WC run on Ti₃V(110) slab (#63), film thickness 10.8 Å finished: calculated band gap = 0.00 eV
r²SCAN+D3(BJ) run on In₂Al₅Sb₇ (#119), neutral In vacancy (VIn), supercell of 28 atoms (remark: doubtful: the moment doesn't fit the electron count, so bands are partly filled on this k-mesh) finished: net μ_spin per cell = 0.898 μB, maximum atom-resolved spin moment = 0.096 μB
WC run on Ca2RuRhO6 (C2/m), (110) surface, 5.9 Å film finished: work function φ = 4.65 eV
r²SCAN run on Pd₂Cu₂Sn (#12), Pt substituting for Pd (PtPd), 1/12 substitution finished: density of states N(E) averaged over approximately EF ± 0.4 eV = 0.356 states/eV per atom